First-principles data

With r2SCAN+D3(BJ), we obtain for Sc4S (R-3m) (at 2 GPa) a calculated energy gap of 0.00 eV.

Calculations on monoclinic ordered Rb0.25K0.5Na0.25I (No. 10) with LDA yield a calculated energy gap of 3.58 eV.

Calculations on tetragonal V4WAl (No. 123) with PBEsol+DMFT yield a calculated energy gap of 0.00 eV.

Calculations on orthorhombic Ca2SbF (No. 59) with DD-PBE0 yield a calculated energy gap of 1.73 eV.